DFT results

RPBE run on tantalum nitride (P-62m), uniaxial strain ε = +1.6% along [0001] finished: average DOS within approximately ±0.2 eV of the Fermi level = 0.095 states/eV per atom
PBE+D3(BJ) run on Sc2CuS3Se (P-6m2), uniaxial strain ε = +1.5% along [11-20] finished: average DOS within approximately ±0.2 eV of the Fermi level = 0.329 states/eV per atom, degree of spin polarisation around E_F = -45.29 %, largest on-site spin moment = 0.151 μ_B, E(ε) − E(0) = 1.140 meV atom⁻¹, σ (uniaxial, tension positive) = 1.234 GPa
DFT-LDA run on zirconium trichloride (P63/mcm), under biaxial strain of -0.8% in the (0001) plane (remark: doubtful: the k-points may have missed a band edge, or a crossing of bands) finished: average DOS within approximately ±0.2 eV of the Fermi level = 0.344 states/eV per atom
DFT-LDA run on PbSi4Ge5 (R3m) finished: average DOS within approximately ±0.2 eV of the Fermi level = 0.120 states/eV per atom
WC run on hcp iridium (P63/mmc), +3% biaxial (11-20) strain at constant perpendicular cell length finished: average DOS within approximately ±0.2 eV of the Fermi level = 1.342 states/eV per atom
DFT-LDA run on ScSb (Fm-3m), at 16 GPa finished: average DOS within approximately ±0.2 eV of the Fermi level = 0.174 states/eV per atom, average Fermi velocity = 7.822 10⁵ m/s
WC run on ReWSe4, nanosheet finished: average DOS within approximately ±0.2 eV of the Fermi level = 0.300 states/eV per atom
DFT (PBE) run on half-Heusler MgCuSb (F-43m), under biaxial strain of +1.5% in the (001) plane finished: average DOS within approximately ±0.2 eV of the Fermi level = 0.157 states/eV per atom, average Fermi velocity = 6.454 10⁵ m/s, E(ε) − E(0) = 2.748 meV atom⁻¹, mean in-plane stress σ_∥ (positive = tensile) = 1.508 GPa